r2SCAN+rVV10 gives jacutingaite (HgPt2Se3) a compression modulus of 71 GPa.

r²SCAN gives ZrNb5C4 (space group C2/m, No. 12) a shear modulus G of 108 GPa and an elastic modulus (E) of 281 GPa.

HSE predicts that BaZn2O3 (space group Cmc2_1, No. 36) has a smallest vertical energy difference, up to 5 eV, between the electron band and the next band near the conduction band edge in HSE06 of 1.54 eV.

r2SCAN+rVV10 gives SrNi4Bi12 (space group Im-3, No. 204) a lowest formation energy of an AB + BA antisite defect pair of 1.27 eV.

r2SCAN+rVV10 predicts that Ta4Fe4Si7 (space group I4/mmm, No. 139) has an E_f of -0.50 eV per atom.

an optimally tuned hybrid (PBE-based) gives GaGeO3 (space group P-31m) a tuned short-range Fock exchange fraction α of 27.2 % and a second central moment of the Wannier function used in the tuning procedure of 0.87 Å².

r2SCAN+rVV10 gives La4AsTe7 (space group P-4m2, No. 115) an E_f of -1.60 eV per atom.

r²SCAN predicts that Mn3Ge5Br16 (space group Cm) (remark: the magnetic order is undecided) has a maximum on-site magnetic moment of 4.50 Bohr magnetons, a magnetic polarization J of 0.08 T and a ferromagnetic stabilization energy relative to the lowest competing magnetic order of -3 meV per magnetic atom.

r2SCAN+rVV10 gives the (110) face of ordered Mg0.25Zn0.75Se (space group P-43m, No. 215) a surface energy σ of 0.57 J m-2.

r²SCAN predicts that Na4Ti5O12 (space group C2/m, No. 12) has an E_f of -2.89 eV per atom.

r2SCAN+rVV10 predicts that CdGa2Te3 (space group P1, No. 1) (no spin) has an E_f of -0.23 eV per atom.

r²SCAN gives ZrRhZn (space group Cmcm) a compression modulus of 157 GPa.

G0W0@r2SCAN (with r2SCAN's spin-orbit coupling added) gives CdInPS (space group R3m, No. 160) a computed energy of the minimum direct gap above Eg in G₀W₀ with SO coupling of 0.00 eV.

RPBE gives AlGeSb (space group P-3m1, No. 164) (remark: −0.24 eV on another face) an O adsorption energy (RPBE) of -1.55 eV.

r²SCAN gives ordered In0.5Ga0.5AlO3 (space group C2/c, No. 15) a high-frequency dielectric constant ε∞ (r2SCAN) of 3.36.

r²SCAN predicts that the (10-11) surface of V12Ni (space group R-3m) (remark: on (10−11), next to V) has an adsorption energy ΔE_ads of H2 dissociated into neighboring fragments, calculated with r2SCAN of -1.52 eV.

r²SCAN gives Ba4PtTi3O12 (space group P3m1) an E_f of -2.99 eV per atom.

r²SCAN gives Bi6RuO12 (space group P-1) an atomic volume of 15.0 Å³/atom.

BEEF-vdW, on RPBE's structures gives the (111) face of Pd5Se8 (space group F-43m, No. 216) an O adsorption energy (BEEF-vdW) of 1.55 eV, a CO adsorption energy (BEEF-vdW) of -0.93 eV and a ΔE_O* − ΔE_CO* (BEEF-vdW) of 2.47 eV.

r²SCAN predicts that Tm3RuZn2 (space group P4/mmm, No. 123) has a volumetric mass density of 10.03 g/cm^3, a decomposition energy ΔEd (compound minus competing phases) of 4 meV/atom and a D(EF) of 0.67 per eV per atom.

r²SCAN gives dilute-limit Cl incorporation in Zr2GaC (space group P6_3/mmc, No. 194) a C-site substitutional solution enthalpy of Cl of -0.64 eV, an enthalpy of solution of Cl substituting for C at the solubility limit of 2.39 eV and a volume change per Cl atom substituting for C of 6.3 Å^3.

r2SCAN+rVV10 gives LaSnBi (space group Cmcm) a compression modulus of 57 GPa.

r²SCAN gives Ag2ZnSnSeS3 (space group Cm, No. 8) an atomic volume of 23.7 Å³/atom.

r2SCAN+U predicts that Cu2MgV2O8 (space group P-1) has a computed band-gap energy of 1.50 eV.

HSE predicts that KSmO2 (space group R-3m, No. 166) (remark: 4f levels left out) has a computed min. direct gap of 5.42 eV and a computed band gap with SOC of 5.22 eV.

r2SCAN+rVV10 gives C14 TaCr2 a computed band-gap energy of 0.00 eV.

r2SCAN+rVV10 predicts that NiTh4S3 (space group I4/mmm) has an atomic volume of 23.5 Å³/atom.

r²SCAN gives the (100) face of ordered Ba0.5Sr0.4375Ca0.0625TiO3 (space group I4mm, No. 107) a surface energy σ of 1.48 J m-2.

r2SCAN+rVV10 predicts that a neutral missing N atom in ordered MgSn0.5Ge0.5N2 (space group Pmn2_1, No. 31) has a change in net magnetic moment per vacancy of 1 Bohr magnetons.

r2SCAN+rVV10 gives the (001) face of Li2NiOF2 (space group P4/nmm, No. 129) an EA (semi-local DFT) of 1.50 eV and a semilocal ionization energy of 3.95 eV.

HSE gives RhAs2 (space group P21/c) a computed band-gap energy of 0.72 eV. Experimentally, it has an optical gap of 1.15 eV (powder, 298 K, diffuse reflectance).

r2SCAN+rVV10 gives the (100) face of Si3As4 (space group I-42m, No. 121) a surface energy σ of 0.94 J m-2.